formula & symmetry & system & method & nearest-neighbor Sb-Ge distance (charge state +1) [angstrom] & displacement of Sb from the lattice site in charge state +1 [angstrom] & nearest-neighbor Sb-Ge distance (charge state 0) [angstrom] & displacement of Sb from the lattice site in charge state 0 [angstrom] & nearest-neighbor Sb-Ge distance (charge state -1) [angstrom] & displacement of Sb from the lattice site in charge state -1 [angstrom] \\
\hline
cristobalite-like germanium diselenide & I$\bar{4}$2d, tetragonal & Sb at the Se position & r²SCAN+rVV10 & 2.70 & 0.94 & 2.63 & 0.48 & 2.55 & 0.36 \\